{"formula": "pristine Cu(111) compared to a-SiO₂ with a surface OH density of 4.1 per nm²", "case": "initial uptake of methoxo(methyl)bis(methylcyclopentadienyl)hafnium after the inhibitor butanethiol (100 Pa; a layer with a one-molecule gap in each cell wherever it stays), precursor pressure of 10 Pa", "xc": "transition-state theory on rev-vdW-DF2//r2SCAN+rVV10 (no better than guessing on published processes)", "remark": "this method missed its lab check on sticking probabilities; first steps on ideal surfaces, not a film's selectivity; one patch of a glass that a learned potential made; the reference surface relaxed to a lower form; the slab has a lower form; this approach missed its lab check on selectivity; uptake on Cu(111) is rough", "log10[uptake rate on Cu(111) / uptake rate on SiO₂] at 150 °C": -36.7, "log10[uptake rate on Cu(111) / uptake rate on SiO₂] at 250 °C": -30.6}